First-principles data

Tl2(CN2)3 (11-20) in R-3c, #167 by r²SCAN => surface energy 0.37 J/m²
BiSc5Te4 (105) in Immm, #71 by r2SCAN+rVV10 => surface energy 0.58 J/m²
CsLuO2 (10-14) in R-3m, #166 by r2SCAN+rVV10 => surface energy 0.55 J/m²
LaBiAl2O6 in Cmc21, (201) surface by r²SCAN => surface energy 1.34 J/m²
lead metaborate (PbB2O4) in Ama2, #40, (010)-oriented surface by r²SCAN => surface energy 0.53 J/m²
GeOs4Te7 in R3, (3-1-21) surface by r²SCAN => surface energy 1.00 J/m²
aluminum titanate (Al2TiO5) in Cc, #9, (100)-oriented surface by r²SCAN (remark: may be polar) => surface energy 1.83 J/m²
Hf3Cu2Ag (111) in Fd-3m, #227 by r²SCAN => surface energy 1.66 J/m²
VWCoNiB2 (001) in Pmn2_1, #31, no spin by r²SCAN => surface energy 3.74 J/m²
Mn2Fe3Zn in P4/mmm, (001) surface by r²SCAN => surface energy 1.54 J/m²
Li3Ag2AuGa4Al2O12 (001) in Cmcm, #63 by r²SCAN => surface energy 1.14 J/m²
pyrochlore Pb2Ta2O7 in Fd-3m, (111) surface by r2SCAN+rVV10 (remark: may be polar) => surface energy 1.62 J/m²
CaCu4Zn5In2 (101) in P4/mbm, #127 by r²SCAN => surface energy 1.07 J/m²
ScMoN2 (10-10) in P6_3/mmc, #194 by r²SCAN => surface energy 1.24 J/m²
calcite-type FeBO3 in R-3c, (10-14) surface by r2SCAN+U => surface energy 0.86 J/m²
Fe3Co2B3 in I-42m, (101) surface by r²SCAN => surface energy 2.52 J/m²
ThCu4Au (110) in F-43m, #216 by r²SCAN => surface energy 1.70 J/m²
potassium thiocyanate (KSCN) in Pbcm, #57, (112)-oriented surface by r²SCAN => surface energy 0.15 J/m²
Zr30NiIn4CBi18 (0001) in P31m, #157, no spin by r²SCAN => surface energy 1.05 J/m²
BaPb2TeSe2 (01-13) in P-3m1, #164 by r2SCAN+rVV10 => surface energy 0.41 J/m²
NaSbTe2 (20-21) in P-3m1, #164 by r2SCAN+rVV10 => surface energy 0.37 J/m²
Cu7Si6O18 in R3, (12-32) surface by r²SCAN => surface energy 0.76 J/m²
Ta3Be2Si (113) in Cmcm, #63 by r²SCAN => surface energy 2.92 J/m²
KTa3MoSi8N16 (0001) in P-6m2, #187 by r²SCAN => surface energy 0.27 J/m²
Ta2WAu2 (001) in I4/mmm, #139 by r2SCAN+rVV10 => surface energy 2.20 J/m²
LiSr15(O2)16 (11-1) in Cm, #8 by r²SCAN => surface energy 0.69 J/m²
TlLaO3 (21-30) in P6_3cm, #185 by r²SCAN => surface energy 0.77 J/m²
Pb2LaCl2F5 (311) in Cmcm, #63 by r2SCAN+rVV10 => surface energy 0.47 J/m²
Hf3TiGe7TcF32 in Cm, (001) surface by r2SCAN+rVV10 => surface energy 0.18 J/m²
Ga4Sb2O9 (010) in Pbam, #55 by r²SCAN => surface energy 0.65 J/m²
ZrPt (111) in Cmcm, #63 by r²SCAN => surface energy 1.63 J/m²
Ba10As2Se7 (12-1) in P2_1/c, #14 by r²SCAN (remark: may be polar) => surface energy 0.52 J/m²